With r2SCAN, we obtain for Ti₃O₃N₂ in Cm an electron band mass of 1.00 mₑ. Calculations on BaSn₂O₃ in Pnna with r2SCAN yield an electron band mass of 0.69 mₑ. With r2SCAN, we obtain for FrLiSO₃·2H₂O in Cm an electron band mass of 0.89 mₑ. With r2SCAN+U, we obtain for Cs₂KMo₃F₁₂ in R-3m an electron band mass of 1.40 mₑ.